Computed values

PBEsol run on Fe2NiPtB4 (Pm) finished: lattice constant a = 3.972 Å, b-axis lattice constant = 3.112 Å, lattice parameter c = 5.438 Å, calculated density = 10.10 g/cm^3, average nearest-neighbor distance = 1.971 Å, β (conventional cell) = 91.02 deg